Simulation summary

TaSr2O4 in I4/mmm, no. 139
functional: r²SCAN+rVV10, for the best-conducting or the mean polarisation
Epl of the lowest plasmon mode (best-conducting or average polarization): 2.15 eV

ThCaB4C4 in P4/m, no. 83
functional: r2SCAN
r2SCAN resistivity of a square wire of width 8 nm at room temperature: 69.6 uOhm cm

KGeCl2F in P21/m, no. 11
functional: r²SCAN+rVV10
cell volume per atom: 26.9 Å^3/atom

YPb2SbO6 in Fm-3m, no. 225
functional: r2SCAN
mass density: 8.28 g/cm^3
formation energy with respect to competing phases: 66 meV/atom
E_coh: 4.95 eV/atom

TcYH3 in Pm-3m, no. 221
functional: a learned potential, on a structure that the potential relaxed and DFT didn't
mean atomic volume of the structure optimised with a machine-learned potential and not with DFT: 9.58 Å^3/atom
ΔEf with both energy and relaxation from an ML potential instead of DFT: -0.374 eV/atom
energy relative to competing phases from a machine-learning potential, on a geometry optimized with the potential but not with DFT: 174 meV/atom

Sn2In5 in R-3m, no. 166
functional: r²SCAN+rVV10
mass density: 7.38 g/cm^3
E_coh: 2.83 eV/atom
DOS at the Fermi level: 0.495 per eV per atom

Zn3NaRbO4 in Cm, no. 8
functional: r2SCAN
cell volume per atom: 13.7 Å^3/atom

hafnium monophosphide in P-6m2, no. 187
functional: r2SCAN
cell volume per atom: 18.4 Å^3/atom

BeCu2SiS4 in I-42m, no. 121, temperature: 300, mass of: Be, mass: 65.4
functional: Boltzmann equation in r²SCAN, with Be's mass set to 65.4
r2SCAN Boltzmann-transport lattice thermal conductivity κ_lat at room temperature, averaged over x, y and z, with the mass of one element artificially changed: 9.89 W/mK
lattice thermal conductivity along the most conductive direction at room temperature (BTE, r2SCAN, atomic mass of one element changed): 10.04 W/mK
r2SCAN BTE phonon thermal conductivity κph in the direction of poorest heat conduction at room temperature, with one element assigned a different mass: 9.60 W/mK
κ_lat anisotropy ratio (max/min) at room temperature from the r2SCAN phonon BTE with mass substitution on a single element: 1.04
r2SCAN BTE isotope-pure κph at room temperature, averaged over directions, with one element assigned a different mass: 9.96 W/mK
mean fractional linewidth ⟨Γ/ω⟩ at room temperature from the phonon BTE (r2SCAN, one element assigned a different mass): 2.0 %

Al16Cu9 in Fm-3m, no. 225
functional: r2SCAN
minimum plasma energy over polarizations: 6.63 eV
solar absorption efficiency of a flat surface: 33 %
−ε′/ε″ (555 nm): 0.00
reflectance R at λ = 555 nm: 46 %
visible light transmittance of a film 10 nm thick: 26 %
555 nm reflectivity contrast between light polarizations: 0 points

GaSc2C in P63/mmc, no. 194
functional: r²SCAN+rVV10
net spin moment: 0.00 μB/atom

KBOC in R3m, no. 160
functional: r2SCAN
formation energy per atom: -2.56 eV/atom

Ge2BrCl3 in P21/m, no. 11
functional: optB86b-vdW
cell volume per atom: 26.2 Å^3/atom

TcSO6F in P21/c, no. 14
functional: HSE06
calculated Eg^dir: 4.42 eV

NaB5C in I4/mmm, no. 139
functional: r2SCAN
formation energy per atom: -0.18 eV/atom

PdBaF4 in I4/mcm, no. 140, temperature: 300
functional: Boltzmann equation in r²SCAN
lattice thermal conductivity (κxx + κyy + κzz)/3 at room temperature (r2SCAN, BTE): 2.67 W/mK

PdK2H2 in Fdd2, no. 43
functional: r2SCAN
mass density: 2.68 g/cm^3
E_coh: 2.37 eV/atom

YRu2SiC in Cmcm
functional: r2SCAN
solar absorption efficiency of a flat surface: 47 %
−ε′/ε″ (450 nm): 0.00
reflectance R at λ = 450 nm: 45 %
450 nm reflectivity contrast between light polarizations: 10 points

hydrogen iodate in P212121, no. 19
functional: r²SCAN+D4
formation energy per atom: -0.51 eV/atom
lab value: formation enthalpy -230.1 kJ/mol (single crystal, 298 K)

ThAsS in P4/nmm, no. 129
functional: PBEsol
electron-phonon resistivity at room temperature along the direction of highest conductivity: 12.68 uOhm cm
electrical resistivity anisotropy ratio (max/min): 8.71
resistivity due to phonon scattering at 77 K, calculated with Ziman's formula: 3.22 uOhm cm
phonon-limited TCR at room temperature: 0.35 % per K
Drude transport lifetime τtr at room temperature: 9.5 fs
PBEsol plasma energy: 5.36 eV

SnCuLi2 in F-43m, no. 216
functional: r²SCAN, for the best-conducting or the mean polarisation
Epl of the lowest plasmon mode (best-conducting or average polarization): 2.26 eV

Ga9Sb7H2Te2 in Amm2, no. 38
functional: HSE06 with spin-orbit coupling
energy gap Eg from the HSE06 hybrid functional with spin–orbit interaction: 1.10 eV
VB-edge spin splitting Δv from HSE06: 18 meV
HSE06 valence-band-edge Rashba constant: 0.90 eV Å
HSE06 share of the spin texture along one axis near the VBM: 100 %
overall weight of one spin axis in the VB-edge spin texture with the HSE06 hybrid functional: 100 %
CBM spin splitting (HSE06): 5 meV

Al3Ga2OsTh3 in P-62m, no. 189
functional: r2SCAN
electrical resistivity at 300 K: 58.0 uOhm cm

Al2MgSe4 in R-3m, no. 166
functional: a fit to the RPA's screening (on r²SCAN's bands)
inverse screening length μ: 1.19 Å⁻¹